First-principles data

We ran DFT-PBEsol on PtNiGeSi [#4] (remark: doubtful: it includes the strain energy of another functional's geometry) and found that its heat of formation is -0.4 eV/atom.
We ran GFN1-xTB (tight binding) on zinc blende gallium(III) arsenide and found that its empirically predicted hardness H_V is 4.361 GPa, its polycrystalline longitudinal elastic wave velocity v_l is 4.354 km s⁻¹, its shear sound speed (polycrystalline) is 2.407 km s⁻¹ and its Debye characteristic temperature from elastic data is 276.5 K. Experimentally, it has a Knoop hardness of 750 kgf/mm² (50 g load), a longitudinal speed of sound of 5.12 km/s, a transverse speed of sound of 3.35 km/s (single crystal, 300 K, piezoelectrically active shear mode) and a Debye temperature of 360 K (effective value at 300 K).
When LiMg14BiO16 [P4/mmm] (+2% biaxial strain in the (001) plane) is calculated with DFT-PBEsol, the V/N is 10 Å3/atom.
When SnGeBi2Te5 [#160] (sheared by +4.5% between the [1-100] and [0001] axes) is calculated with optB88-vdW, the strain energy per atom is 0.804 meV atom⁻¹ and the shearing stress is -0.017 GPa.
We ran DFT-PBEsol on GeSi5N8 [Pm] (+3% biaxial strain in the (010) plane) and found that its V/N is 11 Å3/atom.
When rutile stannic oxide is calculated with DFT-PBE, the calculated minimum direct band gap is 0.273 eV. Measurements on it find a band gap of 3.6 eV (tetragonal).
When Ba3Sn2 [#96] is calculated with DFT-r2SCAN (remark: doubtful: it includes the strain energy of another functional's geometry), the heat of formation is -0.8 eV/atom.
We ran DFT-PBEsol on SnWO5 [#9] (ε_[010] = -1%, uniaxial) (remark: doubtful) and found that its harmonic mean of the directional hole effective masses is 5.787 m_0.
When Co2AuIn2 [#156] is calculated with DFT-r2SCAN, the density of states within about 0.2 eV of the Fermi energy is 0.617 states/eV per atom, the spin polarisation of the electronic states near the Fermi level is -39.31 % and the largest on-site spin moment is 1.607 μB.
We ran DFT-PBE on ordered Mg0.25Zn0.75S0.5Se0.5 [#156] and found that its heat of formation is -0.9 eV/atom.
We ran DFT-PBE on CaFCl [#194] (-1% (11-20) biaxial strain) and found that its length of lattice vector a is 3.906 Å, its unit-cell edge length c is 8.329 Å, its crystallographic density D_x is 2.824 g/cm^3, its mean nearest-neighbour distance is 2.517 Å, its minimum first-shell distance around Cl is 3.033 Å and its maximum first-shell bond length around chlorine is 3.101 Å.
We ran DFT-r2SCAN on germanium(IV) sulfide [#180] and found that its crystallographic density D_x is 2.594 g/cm^3, its mean nearest-neighbour distance is 2.236 Å, its length of lattice vector a is 6.521 Å, its unit-cell edge length c is 7.131 Å and its S-site bond length averaged over the 2 nearest neighbours is 2.236 Å. Experimentally, GeS2 (phase not stated) has a density of 3.01 g/cm³.